formula  space group  case  theory  surface energy [J/m²]
Ga2Cd3Te6  C2  (10-2)-oriented surface  r2SCAN  0.30